- SrPt(PO₄)₂ [#15]: r2SCAN with spin–orbit coupling spin-orbit-induced spin splitting in the valence band 0.00 meV, linear-in-k valence-band spin-splitting parameter 0.00 eV Å, CB spin splitting 0.00 meV, conduction-band spin-splitting coefficient α 0.00 eV Å
- C₁₇H₂₂O₅S [#1]: r2SCAN with spin–orbit coupling spin-orbit-induced spin splitting in the valence band 1 meV, CB spin splitting 1 meV